Computed values

When monoclinic CaLaMn2O6 in P2_1/m, no. 11 is calculated with r2SCAN+U, the plasma frequency is 2.94 eV, the rms Fermi velocity is 5.30 ×10⁵ m/s, the resistivity times mean free path is 32.0 ×10⁻¹⁶ Ω m², the lowest plasma frequency is 2.69 eV, the highest plasma frequency is 3.09 eV and the resistivity times mean free path along best axis is 29.7 ×10⁻¹⁶ Ω m².